Computed values

Q: What does PET-OMat-S (machine-learned potential) give for SnSi (R3m)?
A: The formation energy is 0.22 eV per atom.

Q: What does DFT (LDA) give for RuIr (P-6m2) (remark: doubtful: it includes the strain energy of another functional's geometry)?
A: The formation energy is -0.03 eV per atom.

Task: estimate the DFT (PBE) result for cubic Ag2O (Pn-3m).
Answer: formation energy -0.09 eV per atom
Experiment gives Ag2O (Pn-3m) a formation enthalpy of -0.107 eV/atom (298.15 K).

Task: estimate the DFT (LDA) result for In2Al2P3As (Pmm2).
Answer: formation energy -0.38 eV per atom

Task: estimate the SevenNet-l3i5 (machine-learned potential) result for HfTiGe2O8 (I-4m2).
Answer: formation energy -2.38 eV per atom

Q: What does DFT (r2SCAN) give for Zr2TiPdSi4 (Pm)?
A: The formation energy is -0.64 eV per atom.

Q: What does PW91 give for Tl2ZnI4 (P21) (remark: doubtful: it includes the strain energy of another functional's geometry)?
A: The formation energy is -0.78 eV per atom.

Q: What does rVV10 give for NbWGe2Si2 (C2/m) (remark: doubtful: it includes the strain energy of another functional's geometry)?
A: The formation energy is -0.11 eV per atom.

Task: estimate the DFT (PBE) result for SrTaNb2C6 (Cm).
Answer: formation energy 0.10 eV per atom

Q: What does SevenNet-0 (machine-learned potential) give for TiInO3 (R3c)?
A: The formation energy is -2.23 eV per atom.

Q: What does DFT (PBE) give for Al2InGaP3As (Cm)?
A: The formation energy is -0.44 eV per atom.

Q: What does DFT (LDA) give for RhCu2Ag (P2/m) (remark: doubtful: it includes the strain energy of another functional's geometry)?
A: The formation energy is 0.18 eV per atom.

Task: estimate the LAK result for Zr2TaNbN4 (Pmm2) (remark: doubtful: it includes the strain energy of another functional's geometry).
Answer: formation energy -1.44 eV per atom

Q: What does PET-MAD-S 1.6+D3(BJ) (machine-learned potential) give for a 2D slab of ordered Sb2S1.5Te1.5 (C2/m) (layer count 1)?
A: The formation energy is -0.15 eV per atom.

Q: What does DFT (LDA) give for chalcopyrite CuAlSe2 (remark: doubtful: it includes the strain energy of another functional's geometry)?
A: The formation energy is -0.62 eV per atom.

Q: What does DFT (PBEsol) give for alpha-Bi2O3 (P21/c)?
A: The formation energy is -1.29 eV per atom.
Measurements on it find a formation enthalpy of -138 kcal/mol, or -1.2 eV/atom (298 K).